Simulation summary

When potassium substituting for indium in ordered In0.125Al0.875N (Cm, #8) (ordered phase of the alloy) is calculated with HSE06, the nearest-neighbour distance d_NN of K (neighbour: N), charge 0 is 2.28 Å and the displacement of K from the lattice site in charge state 0 is 0.21 Å.
We ran DD-RSH-CAM on potassium substituting for tantalum in anosovite-type Ta3N5 (8f position, CN = 6 (N), average neighbour distance 2.09 Å) and found that its nearest-neighbour distance d_NN of K (neighbour: N), charge +4 is 2.53 Å, its displacement of K from the lattice site in charge state +4 is 1.64 Å, its nearest-neighbour distance d_NN of K (neighbour: N), charge +3 is 2.44 Å, its displacement of K from the lattice site in charge state +3 is 2.20 Å, its nearest-neighbour distance d_NN of K (neighbour: N), charge +2 is 2.43 Å and its displacement of K from the lattice site in charge state +2 is 2.13 Å.
We ran DD-RSH-CAM on K on B's site in BN (F-43m) and found that its nearest-neighbour distance d_NN of K (neighbour: N), charge +2 is 2.02 Å, its displacement of K from the lattice site in charge state +2 is 0.01 Å, its nearest-neighbour distance d_NN of K (neighbour: N), charge +1 is 1.97 Å, its displacement of K from the lattice site in charge state +1 is 0.24 Å, its nearest-neighbour distance d_NN of K (neighbour: N), charge 0 is 1.93 Å and its displacement of K from the lattice site in charge state 0 is 0.33 Å.